DFT results

Crystal	Symmetry	Case	Functional	Remark	Result
Ni2In2Bi	P3m1, No. 156	Bi-site Si (Si(Bi)), 1 in 6	DFT-HSE06	-	density of states within about 0.4 eV of the Fermi level 0.340 states/eV per atom
Ta3W2Mo4	P-3m1, No. 164	neutral missing Mo atom (V(Mo)) (next to 1 Mo, 4 Ta and 3 W), 36-atom cell	DFT-r2SCAN	-	density of states within about 0.4 eV of the Fermi level 0.545 states/eV per atom
YRh2NiSi2	Imma, No. 74	Ni-site Au (Au(Ni)), 1 in 6	DFT-HSE06	-	density of states within about 0.4 eV of the Fermi level 0.287 states/eV per atom
Ti2Pt9Pd	P4/mmm, No. 123	Pt-site Cu (Cu(Pt)) (site 3 of 4), 1 in 18	SG4	-	density of states within about 0.4 eV of the Fermi level 0.710 states/eV per atom
Hf2ZrSnSe8	P2/m	-	rVV10	-	density of states within about 0.4 eV of the Fermi level 0.227 states/eV per atom
ZrMo3S5Te3	P3m1, No. 156	S-site Se (Se(S)) (site 4 of 5), 1 in 20	rVV10	-	density of states within about 0.4 eV of the Fermi level 0.302 states/eV per atom; spin polarisation near the Fermi level 7.25 %; net spin moment of the cell 1.456 μB; largest spin moment on one atom 0.159 μB
Fe3IrSi4	R3, No. 146	neutral Fe antisite on the Ir site (Fe(Ir)), 32-atom cell	DFT (LDA)	-	density of states within about 0.4 eV of the Fermi level 0.814 states/eV per atom; spin polarisation near the Fermi level 0.32 %; net spin moment of the cell 2.815 μB; largest spin moment on one atom 0.249 μB
Fe5Co3	Im-3m, No. 229	-	DFT-HSE06	-	density of states within about 0.4 eV of the Fermi level 0.242 states/eV per atom; spin polarisation near the Fermi level -23.45 %; largest spin moment on one atom 3.113 μB
Ti6ZnAl	Pm-3, No. 200	-	DFT-r2SCAN	-	density of states within about 0.4 eV of the Fermi level 1.146 states/eV per atom
TaNi9Zn2	P4/mmm, No. 123	Zn-site In (In(Zn)), 1 in 8	DFT-r2SCAN	-	density of states within about 0.4 eV of the Fermi level 0.659 states/eV per atom; spin polarisation near the Fermi level -45.78 %; net spin moment of the cell 8.156 μB; largest spin moment on one atom 0.513 μB
Sc4SbS2	P2_1/m, No. 11	S-site Se (Se(S)), 1 in 8	DFT-HSE06	-	density of states within about 0.4 eV of the Fermi level 0.408 states/eV per atom
Ag2GeTe3	Cm	neutral Ag interstitial, 30-atom cell	DFT (LDA)	-	density of states within about 0.4 eV of the Fermi level 0.262 states/eV per atom
Mg2AuZn3	R-3m, No. 166	Mg-site Pb (Pb(Mg)), 12.5% Pb	DFT-r2SCAN	doubtful	density of states within about 0.4 eV of the Fermi level 0.268 states/eV per atom
Sc2InN	R-3m, No. 166	neutral In interstitial (In(i)), 28-atom cell	SCAN+rVV10	-	density of states within about 0.4 eV of the Fermi level 0.407 states/eV per atom
CuTi2Te4	I4_1/amd, No. 141	Cu-site In (In(Cu)), 1 in 4	DFT-r2SCAN	-	density of states within about 0.4 eV of the Fermi level 0.487 states/eV per atom; spin polarisation near the Fermi level 78.81 %; net spin moment of the cell 6.034 μB; largest spin moment on one atom 0.819 μB
Y4SiAs2Se	I-4m2	-	HSEsol	-	density of states within about 0.4 eV of the Fermi level 0.127 states/eV per atom
Fe3Pt4Ni5	P-4m2, No. 115	neutral Ni antisite on the Fe site (Ni(Fe)) (next to 6 Ni and 6 Pt), 48-atom cell	DFT-r2SCAN	-	density of states within about 0.4 eV of the Fermi level 0.662 states/eV per atom; spin polarisation near the Fermi level -58.02 %; net spin moment of the cell 59.2 μB; largest spin moment on one atom 3.421 μB
HfZrSe2Te2	C2/m	-	DFT (LDA)	-	density of states within about 0.4 eV of the Fermi level 0.274 states/eV per atom
rock-salt TiN	Fm-3m	-	mBEEF	-	density of states within about 0.4 eV of the Fermi level 0.408 states/eV per atom
Ba2RhBiN	P4/mmm, No. 123	N-site O (O(N)), 1 in 6	DFT-HSE06	-	density of states within about 0.4 eV of the Fermi level 0.264 states/eV per atom
W3Mo5	Im-3m, No. 229	-	BEEF-vdW	-	density of states within about 0.4 eV of the Fermi level 0.600 states/eV per atom
Mg14AgIn	P4/mmm	neutral N interstitial, 32-atom cell	DFT-r2SCAN	-	density of states within about 0.4 eV of the Fermi level 0.376 states/eV per atom
Pb2FeNbO6	I4/mmm, No. 139	Pb-site Tl (Tl(Pb)), 1 in 6	DFT-PBEsol	not the ground state	density of states within about 0.4 eV of the Fermi level 0.246 states/eV per atom; spin polarisation near the Fermi level -15.80 %; largest spin moment on one atom 3.789 μB
Y8GaGe3Te4	R-3m	neutral Ga-on-Ge antisite, 32-atom cell	DFT-PBEsol	-	density of states within about 0.4 eV of the Fermi level 0.467 states/eV per atom